(10-10)-oriented AgAlS2 surface in R-3m, rhombohedral, slab thickness = 10.1 Å
functional: DFT (PBEsol)
surface energy: 1.08 J/m²

MgRh2 in P6_3/mmc, hexagonal
functional: r2SCAN+rVV10
volume: 15.6 Å³ per atom